r2SCAN+rVV10 run on one zinc atom on an unsupported 1T-phase ZrS₂ monolayer with one sulfur vacancy on the upper side, where it lands from below (remark: the spin state depends on the k-mesh) finished: local magnetic moment on the Zn atom from Hirshfeld partitioning = 0.00 μ_B, total magnetization = 2 μ_B